Computed values

compound, space group, theory, "near-Fermi-level density of states (DOS, window half-width ≈ 0.2 eV) [states/eV per atom]", G_VRH [GPa], Young's modulus (Voigt–Reuss–Hill average) [GPa], stiffness matrix element C11 [GPa], stiffness matrix element C12 [GPa], stiffness matrix element C13 [GPa]
tetragonal FeRuTi6, "I4/mmm, No. 139", PBEsol, 1.155, 67.65, 176.7, 233.3, 140.8, 101.4